Simulation summary

Formula, Symmetry, Case, Theory, Remark, E_vac − E_VBM [eV]
trigonal LuLi2KSb2, P-3m1, "(11-20) surface, 9.2 Å thick layer", r2SCAN meta-GGA, -, 3.52
tetragonal PbCs2Cl2At2, I4/mmm, "(100) surface, 11.3 Å thick layer", HSEsol, -, 5.76
PbZnSeTe, P3m1, "sheet, 3 layers", HSE06+D3, doubtful, 5.44
VNICl3, -, "sulfur atom occupying a chlorine lattice site (S_Cl) (site 3 of 3) in a sheet, 5.56% S doping", HSE06 hybrid DFT, doubtful, 7.33
Bi4SeTe5, C2/m, "(010) surface, 8.7 Å film", mBEEF, -, 5.26
orthorhombic ordered HgSe0.5Te0.5, Pmn2_1, "(100) surface, 9.0 Å thick layer", r2SCAN meta-GGA, -, 5.32
vacancy-ordered double perovskite cesium tellurium chloride, Fm-3m, "(111) surface, 18.1 Å thick layer", SCAN, -, 6.28
rhombohedral K2HF, R-3m, "(10-10) surface, 6.7 Å thick layer", r2SCAN meta-GGA, -, 2.90
rhombohedral AlIn4N2As3, R3m, "(11-20) surface, 7.8 Å thick layer", GGA-PBEsol, -, 5.03
orthorhombic ordered MgS0.5Se0.5, Pmmn, "(100) surface, 7.5 Å thick layer", DFT-LDA, -, 5.49
InGa2As2Sb, Cm, "(010) surface, 6.3 Å film", HSE06 hybrid DFT, -, 5.25
orthorhombic yttrium scandate, Pnma, "(001) surface, 8.1 Å thick layer", DFT-LDA, -, 6.25
orthorhombic ordered Cd0.4Zn0.6S0.4Se0.6, Imm2, "(100) surface, 6.0 Å thick layer", GGA-PBEsol, -, 5.58
monoclinic ZnSr2NAs, P2_1/m, "(100) surface, 19.5 Å thick layer", GGA-PBEsol, -, 2.21
orthorhombic Ag2S3, Fdd2, "(010) surface, 12.3 Å thick layer", r2SCAN meta-GGA, -, 5.52
tetragonal TiAg2MgSe4, I-4, "(100) surface, 11.8 Å thick layer", HISS, -, 6.82
monoclinic ordered Mg0.5Cd0.5I2, P2/m, "atomically thin sheet, number of layers: 1", r2SCAN meta-GGA, -, 6.64
tetragonal Tl2BeGeTe4, I-42m, "(001) surface, 9.8 Å thick layer", GGA-PBEsol, -, 4.70
cubic RhTiAs, F-43m, "(110) surface, 4.1 Å thick layer", N12-SX, -, 4.26
monoclinic GaInSe3, Cc, "(010) surface, 17.9 Å thick layer", HISS, -, 6.76
monoclinic SnAgYTe3, P2_1/m, "(110) surface, 7.6 Å thick layer", vdW-DF2, -, 5.22
rhombohedral Eu2PBr, R-3m, "(11-20) surface, 6.3 Å thick layer", HSE06 hybrid DFT, -, 3.07
rhombohedral rubidium hydrosulfide, R3m, "(11-20) surface, 12.9 Å thick layer", MVS, -, 4.94
CsHSe, R3m, "(11-20) surface, 16.8 Å film", sX-LDA, -, 4.95